- K$_{2}$Ac$_{2}$NpS$_{6}$ (C2/m): r2SCAN+rVV10 absolute difference between majority- and minority-spin VBM energies 0.62 eV, CBM offset between the two spin channels 0.61 eV
- Y$_{4}$AgAl$_{12}$ (Im$\bar{3}$m): r2SCAN imaginary part of the interband dielectric function at 3 eV 18, imaginary part of the interband dielectric function at 5 eV 7.4
- Hf$_{2}$MnPt$_{9}$ (P4/mmm): r2SCAN net magnetic moment μ 0.00 Bohr magnetons per atom
- HfRhPdAl (F$\bar{4}$3m): r2SCAN Hf–Pd nearest-neighbor distance 2.74 Å, Hf–Rh nearest-neighbor distance 2.74 Å, Rh–Al nearest-neighbor distance 2.74 Å
- SnTa$_{2}$Te$_{4}$ (P2$_{1}$/c), Sn-119 Mossbauer data: r2SCAN+rVV10 Sn Mössbauer isomer shift with respect to CaSnO$_{3}$ or SnO$_{2}$ 2.03 mm/s, Sn Mössbauer ΔE$_{Q}$ 3.21 mm/s, electric field gradient V$_{zz}$ at Sn -35.7 ×10²¹ V/m², asymmetry parameter η of the Sn EFG tensor 0.73
- BaAgSeF (P4/nmm): r2SCAN occupation n_4d per Ag atom 9.9, DOS-weighted average of E − E$_{VBM}$ over occupied Ag 4d states -3.54 eV, occupation n_5p per Ba atom 6.0, DOS-weighted average of E − E$_{VBM}$ over occupied Ba 5p states -12.46 eV, occupation n_4p per Se atom 5.1, DOS-weighted average of E − E$_{VBM}$ over occupied Se 4p states -2.16 eV
- Sc2PtGe (P21/m): r2SCAN partial DOS of Sc 3d states at E$_{F}$ per eV and Sc atom 0.14, partial DOS of Pt 5d states at E$_{F}$ per eV and Pt atom 0.040, partial DOS of Ge 4s states at E$_{F}$ per eV and Ge atom 0.004, partial DOS of Ge 4p states at E$_{F}$ per eV and Ge atom 0.10
- Ba$_{2}$Pd$_{4}$Zn$_{3}$Ga (P$\bar{4}$m2): r2SCAN Pd–Ga nearest-neighbor distance 2.57 Å, Pd–Zn nearest-neighbor distance 2.57 Å, Ba–Pd nearest-neighbor distance 3.38 Å
- In$_{2}$AlSbSe$_{6}$ (C2/c): r2SCAN+rVV10 electron effective mass along [001] 0.31 m0, electron effective mass along [010] 0.33 m0, effective mass of electrons normal to the (100) plane 6.0 m0
- Y$_{3}$P$_{2}$Te (P$\bar{3}$m1): r2SCAN Re(ε) at 633 nm 6.4, imaginary relative permittivity (2nk) at 633 nm 4.1
- La$_{2}$NiPdO$_{6}$ (C2/m): r2SCAN+U distance to the convex hull 9 meV/atom, ρ 7.32 g/cm^3
- Te (R$\bar{3}$): r2SCAN+rVV10 electron band mass 0.20 m0; vs experimental value: Te (P3121): electron mass 0.08 m_e (density-of-states)
- CsLiThBr$_{6}$ (P$\bar{3}$1c): r2SCAN+rVV10 occupation n_5p per Cs atom 6.0, DOS-weighted average of E − E$_{VBM}$ over occupied Cs 5p states -6.23 eV, occupation n_6d per Th atom 2.1, occupation n_5f per Th atom 0.6, DOS-weighted average of E − E$_{VBM}$ over occupied Th 5f states -0.57 eV, occupation n_4p per Br atom 5.5
- MgPdZn (Cmcm): r2SCAN imaginary part of the interband dielectric function at 3 eV 7.7, imaginary part of the interband dielectric function at 5 eV 5.2
- BaAgScS$_{3}$ (P2$_{1}$/m): r2SCAN distance to the convex hull 25 meV/atom, atomisation energy per atom 4.75 eV atom⁻¹, ρ 4.59 g/cm^3
- Ni$_{5}$Ir$_{2}$Zn (Fmm2): r2SCAN occupation n_3d per Ni atom 8.8, normalized first moment of the occupied Ni 3d projected density of states about E$_{F}$ -2.12 eV, occupation n_5d per Ir atom 8.1, normalized first moment of the occupied Ir 5d projected density of states about E$_{F}$ -3.67 eV, occupation n_3d per Zn atom 10, normalized first moment of the occupied Zn 3d projected density of states about E$_{F}$ -7.45 eV